| Compound | Symmetry | Method | Result |
|---|---|---|---|
| L12 Pd3Pt | Pm-3m, no. 221 | DFT-r2SCAN | Fermi-level DOS including spin-orbit effects 1.49 per eV per atom |
| C16H12CoN6S2 | C2/c, no. 15 | r2SCAN+rVV10 | electron effective mass along c 13 mₑ |
| NpScSe4Tl2 | P2/m, no. 10 | r2SCAN+rVV10 shifted to the HSE06 gap | refractive index n_b at 589 nm 3.06; n (λ = 589 nm, E nearly ⊥ bc) 3.00; RI at 589 nm (6° from the c axis) 3.29 |
| La7Fe2Zn | P4/mbm | DFT-r2SCAN | maximum spin moment within an atomic sphere 2.51 μ_B; energy change from the most favourable altermagnetic order to the most favourable competing order -69 meV per magnetic atom |
| GeClF | P1 | r2SCAN+rVV10 shifted to the HSE06 gap | photon energy at which the direct absorption coefficient reaches 1 μm⁻¹ 5.22 eV; calculated offset of the absorption onset above the band gap 0.05 eV; photon energy at which the direct absorption coefficient reaches 10 μm⁻¹ 5.28 eV; coefficient of direct absorption for 589 nm light 0.00 per μm; ideal solar cell efficiency for a 0.5 μm thick absorber with direct absorption only 0.0 % |
| BaO18W6 | C2/m, no. 12 | r2SCAN+U | EFG tensor eigenvalue V_zz for Ba 7.59 ×10²¹ V/m²; η_Q(Ba) 0.81; magnitude of the Ba quadrupole coupling constant 43.3 MHz; highest nuclear quadrupole resonance frequency of barium 23.9 MHz |
| Hf4S8Sc | R-3m, no. 166 | DFT-r2SCAN | plasma frequency 3.81 eV; root-mean-square Fermi velocity 6.27 ×10⁵ m/s; ρλ 22.0 ×10⁻¹⁶ Ω m²; min. plasma freq. 2.75 eV; largest principal plasma frequency 4.25 eV; figure of merit ρλ along the optimal transport axis 17.7 ×10⁻¹⁶ Ω m² |
| Cl7Cs3W | P4/mbm, no. 127 | r2SCAN+U+rVV10 | heat of formation -1.80 eV/atom |
| CuHf3Rh2Zn3 | P-62m, no. 189 | DFT-r2SCAN | Cu–Zn nearest-neighbor distance 2.47 Å; Rh–Zn nearest-neighbor distance 2.70 Å; Hf–Rh nearest-neighbor distance 2.73 Å |
| ScNi3Ga2 | P6/mmm | DFT-r2SCAN | Ga 4p orbital occupancy per atom 2.6; band center ε_4p − E_F of occupied Ga states -3.84 eV |
| Al2GaLi3O6 | C2/m, no. 12 | DFT-r2SCAN | valence-band separation E_v1 − E_v2 0.18 eV |
| FeRbS2 | C2/c, no. 15 | DFT-HSE06 | calculated E_gap 2.49 eV |